DFT results

With GGA-PBEsol, we obtain for a Sc$_6$MnAs$_2$(10-10) slab (P-62m) (slab thickness = 6.2 Å) a specific surface energy of 1.23 J/m^2.
Calculations on TiAgAl$_2$ (P4/mmm) with rVV10 yield a DOS near E$_F$ (about ±0.4 eV) of 0.520 states/eV per atom.
With SevenNet-l3i5+D3(BJ) (machine-learned potential), we obtain for BaAg$_2$SnSeS$_2$Te (P1) a mixing enthalpy with respect to P1 BaAg$_2$SnSe$_3$Te and P1 BaAg$_2$SnS$_3$Te of 3.176 meV atom⁻¹.
Calculations on Ag$_3$Rh$_3$Co$_6$Al$_4$ (Cm) with PET-OMat-S (machine-learned potential) yield a bulk modulus K of 150 GPa.
Calculations on the point defect Li$_{\mathrm{Mg}}$ in Mg$_2$Ga (P6$_3$/mmc) (substitution level 1/36) with r²SCAN+D3(BJ)-ATM yield a DOS near E$_F$ (about ±0.4 eV) of 0.377 states/eV per atom.
Calculations on Zn substituting for In (site 6 of 7) in Ti5In11 (P4mm) (1 in 22) with GGA-PBEsol yield a DOS near E$_F$ (about ±0.4 eV) of 0.573 states/eV per atom.
With DD-RSH-CAM, we obtain for Sb substituting for Si in Ba3Ga3Si2NbO14 (P321) (1 in 4) a calculated max. energy gap near E$_F$ of 3.553 eV, a calculated energy separation between the highest filled and lowest empty states of 3.014 eV, a cell spin magnetic moment of 1 μB and a maximum spin magnetic moment on a single atom of 0.317 μB.
With PET-MAD-S 1.6 (machine-learned potential), we obtain for the (101) surface of RaFAt (P4/nmm) (8.3 Å film) a specific surface energy of 0.40 J/m^2.
Calculations on a KPtO$_6$I(11-20) slab (P312) (slab thickness = 10.4 Å) with MS-PBEl (remark: doubtful: it includes the strain energy of another functional's geometry) yield a specific surface energy of 0.89 J/m^2.
With r²SCAN, we obtain for a Sr$_2$Zn$_3$(1 1 0) slab (Cmce) (slab thickness = 9.9 Å) a DOS near E$_F$ (about ±0.2 eV) of 0.620 states/eV per atom.
Calculations on a Hf$_5$MoN$_6$(10-10) slab (P-62m) (slab thickness = 9.2 Å) with rev-vdW-DF2 (remark: doubtful: it includes the strain energy of another functional's geometry) yield a specific surface energy of 2.87 J/m^2.
Calculations on the (0001) surface of Pd6AuIn8 (R-3) (11.0 Å film) with HSE yield a workfunction of 4.13 eV.
Calculations on Cd$_4$ZnS$_4$Te (R3m) with GGA-PBEsol (remark: without LO-TO splitting) yield a maximum zone-center phonon frequency (no LO-TO splitting) of 311 cm^-1.
With HSEsol, we obtain for the point defect Al$_{\mathrm{Ge}}$ in Sc$_4$GeS$_2$ (P2$_1$/m) (substitution level 1/4) a DOS near E$_F$ (about ±0.4 eV) of 0.456 states/eV per atom.
With SevenNet-l3i5 (machine-learned potential), we obtain for the point defect B$_{\mathrm{i}}^{×}$ in MnCo$_2$Ga$_4$ (P4/mmm) (vs. pure elements, 28 atoms/cell) a defect formation energy of 1.15 eV.
With r²SCAN, we obtain for Sb substituting for Si in Sc4SiTe3 (I4/mmm) (1 in 4) an energy of substitution of -0.89 eV.
With WC, we obtain for the (11-20) surface of Mn2AuN (R-3m) (5.7 Å film) a workfunction of 4.17 eV.
With r²SCAN, we obtain for a CsScS$_2$(11-20) slab (P6$_3$/mmc) (slab thickness = 3.8 Å) an ionization energy of 5.14 eV.
Calculations on Sc$_2$Sb$_2$SeS$_5$ (Pm) with BEEF-vdW yield a calculated band gap of 1.02 eV.
With r²SCAN, we obtain for a neutral As-on-Se antisite in Sn4AsSeS2 (P2/m) (32-atom cell) an average outward breathing displacement of the defect's nearest neighbours of -0.086 Å and a largest displacement magnitude among host-lattice atoms of 0.216 Å.
With GGA-PBEsol, we obtain for the point defect Te$_{\mathrm{S}}$ in Rb$_2$Zn$_3$S$_4$ (Ibam) (substitution level 1/16) an energy of substitution of 1.04 eV.
Calculations on the point defect Sb$_{\mathrm{Si}}$ in Cu$_2$ZnSiSe$_2$Te$_2$ (C2) (substitution level 1/4) with GGA-PBEsol yield an energy of substitution of 1.03 eV.
With GGA-PBEsol, we obtain for the (10-10) surface of Sr2CdO3 (P-3m1) (12.3 Å film) a calculated minimum direct energy gap of 1.528 eV.
With r²SCAN, we obtain for the point defect Cd$_{\mathrm{Ag}}$ in Ti$_3$Ag (P4/nmm) (substitution level 1/8) a DOS near E$_F$ (about ±0.4 eV) of 1.086 states/eV per atom.
Calculations on Si6GeSn5 (Cm) with AM05 yield a DOS near E$_F$ (about ±0.4 eV) of 0.120 states/eV per atom.
With r²SCAN, we obtain for a LaPdBi$_2$(1 0 1) slab (P4/nmm) (slab thickness = 8.4 Å) a specific surface energy of 0.64 J/m^2.
Calculations on an Ir$_4$CuAl$_5$(1 1 0) slab (P4/mmm) (slab thickness = 6.3 Å) with r²SCAN+SOC (remark: doubtful: it includes the strain energy of another functional's geometry) yield a specific surface energy of 1.98 J/m^2.
Calculations on the point defect Si$_{\mathrm{Ni}}^{×}$ (4-fold site) in La$_2$RuNi$_3$Si$_4$ (P-4m2) (cell size N$_{atoms}$ = 30) with HSE12s yield a DOS near E$_F$ (about ±0.4 eV) of 0.370 states/eV per atom.
Calculations on the point defect V$_{\mathrm{Mn}}^{×}$ in MnAu$_4$Al$_2$ (I4/mmm) (cell size N$_{atoms}$ = 28) with r²SCAN yield a DOS near E$_F$ (about ±0.4 eV) of 0.376 states/eV per atom, a spin polarization near the Fermi level of -2.24 % and a maximum spin magnetic moment on a single atom of 3.998 μB.
With r²SCAN+D3(BJ)-ATM, we obtain for the point defect V$_{\mathrm{P}}^{×}$ (8-fold site) in Ba$_2$MgP$_2$ (Cmc2$_1$) (cell size N$_{atoms}$ = 30) (remark: doubtful: the moment doesn't fit the electron count, so bands are partly filled on this k-mesh) a cell spin magnetic moment of 0.833 μB and a maximum spin magnetic moment on a single atom of 0.078 μB.
Calculations on a CdAs$_2$(0 0 1) slab (P4$_1$2$_1$2) (slab thickness = 5.1 Å) with r²SCAN+D3(BJ) yield an electron affinity χ of 3.34 eV.
With GGA-PBEsol, we obtain for the point defect Mn$_{\mathrm{Ru}}$ in Hf$_2$MoRu (P4/mmm) (substitution level 1/8) a DOS near E$_F$ (about ±0.4 eV) of 0.919 states/eV per atom.